{"formula": "triclinic Cu8TeSe3S4", "sg": "P1, triclinic", "xc": "GGA-PBEsol", "ΔEf [eV per atom]": -0.05}
{"formula": "Sc4CN", "sg": "C2/m", "xc": "r²SCAN", "electronic DOS in a window of about ±0.4 eV centered on the Fermi energy [states/eV per atom]": 0.582}
{"formula": "triclinic Y6As2SbBi3", "sg": "P-1, triclinic", "case": "neutral Y monovacancy (next to 3 As and 3 Bi), cell size N_atoms = 36", "xc": "HSE06", "electronic DOS in a window of about ±0.4 eV centered on the Fermi energy [states/eV per atom]": 0.212}
{"formula": "triclinic BaZnP2O7 (barium zinc diphosphate)", "sg": "P-1, triclinic", "case": "Hg replacing Zn, substitution level 1/4", "xc": "PET-OMat-S+D3(BJ) (machine-learned potential)", "remark": "doubtful: the cell isn't fully relaxed", "substitutional energy [eV]": 2.61}
{"formula": "tetragonal Pt5Cu", "sg": "P4/mmm, tetragonal", "case": "neutral O at an interstitial site, cell size N_atoms = 24", "xc": "HSE06", "electronic DOS in a window of about ±0.4 eV centered on the Fermi energy [states/eV per atom]": 0.931}
{"formula": "monoclinic SrGeN2", "sg": "P2_1/c, monoclinic", "case": "neutral N monovacancy (3-fold site), cell size N_atoms = 32", "xc": "GGA-PBEsol", "total magnetization of the cell [μB]": 1, "highest spin moment of any atom [μB]": 0.109}
{"formula": "Pt5Al", "sg": "C2/m", "case": "(100) surface, 11.5 Å film", "xc": "r2SCAN+SOC", "remark": "doubtful: it includes the strain energy of another functional's geometry", "surface formation energy [J m⁻²]": 1.72}
{"formula": "YRhSb", "sg": "F-43m", "xc": "GGA-PBEsol", "volume per atom [Å³/atom]": 22.5}
{"formula": "orthorhombic Fe3Co3Pt2", "sg": "Fmmm, orthorhombic", "xc": "r²SCAN", "remark": "doubtful: it relaxed to a cell whose proportions differ from the given one's by over 8%", "bulk modulus B [GPa]": 194}
{"formula": "rhombohedral Hf6NbC7", "sg": "R-3m, rhombohedral", "case": "neutral O at an interstitial site, cell size N_atoms = 42", "xc": "r²SCAN", "electronic DOS in a window of about ±0.4 eV centered on the Fermi energy [states/eV per atom]": 0.180}
{"formula": "hexagonal Ba3Al5", "sg": "P6_3/mmc, hexagonal", "case": "Ge replacing Al (3-fold site), substitution level 1/20", "xc": "rVV10", "electronic DOS in a window of about ±0.4 eV centered on the Fermi energy [states/eV per atom]": 0.484}
{"formula": "orthorhombic ordered Cd0.375Zn0.625Se", "sg": "Pmm2, orthorhombic", "case": "neutral Zn monovacancy (site 1 of 5), vs. pure elements, 32 atoms/cell", "xc": "r2SCAN+D4", "defect formation energy [eV]": 3.85}
{"formula": "orthorhombic BaCaZn2Sn2", "sg": "Imm2, orthorhombic", "xc": "optB88-vdW", "calculated band gap Eg [eV]": 0.00}
{"formula": "rhombohedral Sc4IrCu2Al", "sg": "R-3m, rhombohedral", "case": "(10-10) slab, 6.6 Å slab", "xc": "GGA-PBEsol", "calculated band gap Eg [eV]": 0.00}
{"formula": "Ca2AgCu2", "sg": "C2/c", "xc": "HISS", "calculated band gap Eg [eV]": 0.00}
{"formula": "rhombohedral MgSnSi2O6", "sg": "R3, rhombohedral", "case": "two-dimensional (2D) nanosheet, number of layers: 1", "xc": "r2SCAN-L", "electron effective mass m* [m_0]": 1.04}
{"formula": "tetragonal MgLaCu2Al", "sg": "I-4m2, tetragonal", "case": "Sr replacing La, substitution level 1/5", "xc": "GGA-PBEsol", "electronic DOS in a window of about ±0.4 eV centered on the Fermi energy [states/eV per atom]": 0.702}
{"formula": "rhombohedral AgBiTe2 (silver bismuth ditelluride)", "sg": "R-3m, rhombohedral", "xc": "r²SCAN", "lattice parameter a [angstrom]": 4.408, "unit-cell parameter c [angstrom]": 21.12}
{"formula": "NiAs-type CoS", "sg": "P63/mmc", "case": "(10-10) surface, 14.3 Å film", "xc": "HSE06", "calculated band gap Eg [eV]": 0.00}
{"formula": "monoclinic ZrTi4Pt3Si8", "sg": "Pm, monoclinic", "case": "Co replacing Pt (site 2 of 3), substitution level 1/6", "xc": "LDA", "remark": "doubtful: it includes the strain energy of another functional's geometry", "substitutional energy [eV]": 0.07}
{"formula": "orthorhombic ordered InP0.5As0.5", "sg": "Pmn2_1, orthorhombic", "case": "(010) slab, 17.0 Å slab", "xc": "r²SCAN", "surface formation energy [J m⁻²]": 0.58}
{"formula": "rhombohedral Ga7AlP2As6", "sg": "R3m, rhombohedral", "case": "Zn replacing Ga (site 4 of 7), substitution level 1/21", "xc": "r²SCAN", "lattice parameter a [angstrom]": 3.971, "unit-cell parameter c [angstrom]": 77.65, "doped-site bond distance d_avg, averaged over the 4 nearest neighbours [angstrom]": 2.410, "change in cell volume per atom [%]": -0.140}
{"formula": "cubic Pd7Al", "sg": "Fm-3m, cubic", "case": "neutral Pd monovacancy (next to 2 Al and 10 Pd), cell size N_atoms = 32", "xc": "r²SCAN", "mean outward relaxation of the nearest neighbours around the defect [angstrom]": -0.052, "largest displacement of a host atom [angstrom]": 0.072}
{"formula": "HfZrSn", "sg": "P31m", "case": "Ti substituting for Hf, 1 in 9", "xc": "GGA-PBEsol", "substitutional energy [eV]": -0.05}